First-principles data

- InGaTeO6 (space group P-31c): HSE optical dielectric constant 3.80, refractive index 1.95, optical birefringence 0.089, reflectivity below the band gap 0.104, αel 11.8 Å³ per formula unit
- gamma-MnS (space group P63mc): HSE optical dielectric constant 5.02, refractive index 2.24, optical birefringence 0.026, reflectivity below the band gap 0.147, αel 5.85 Å³ per formula unit [experiment: electronic permittivity 6 (γ), refractive index 2.45 (wurtzite, at 589 nm, average over directions)]
- triclinic SrC2O4·H2O (space group P-1): HSE optical dielectric constant 2.31, refractive index 1.52, optical birefringence 0.156, reflectivity below the band gap 0.043, αel 8.92 Å³ per formula unit
- rhombohedral Bi2TeSe2 (space group R3m): r²SCAN and r²SCAN+rVV10 optical dielectric constant 18.0, lattice contribution to the static dielectric constant 43.1, refractive index 4.24, optical birefringence 0.929, reflectivity below the band gap 0.383, αel 31.4 Å³ per formula unit
- trigonal Ca3Fe3SbSi2O14 (space group P321): HSE optical dielectric constant 3.38, refractive index 1.84, optical birefringence 0.044, reflectivity below the band gap 0.087, αel 30.6 Å³ per formula unit
- monoclinic La2MoO6 (space group C2/c): HSE optical dielectric constant 4.09, refractive index 2.02, optical birefringence 0.065, reflectivity below the band gap 0.114, αel 16.1 Å³ per formula unit
- monoclinic Ba8In8O19 (space group Cm): r²SCAN optical dielectric constant 4.39, lattice contribution to the static dielectric constant 11.3, refractive index 2.10, optical birefringence 0.063, reflectivity below the band gap 0.125, αel 77.0 Å³ per formula unit
- triclinic Gd3Y5O12 (space group P1): HSE optical dielectric constant 3.62, refractive index 1.90, optical birefringence 0.001, reflectivity below the band gap 0.097, αel 33.9 Å³ per formula unit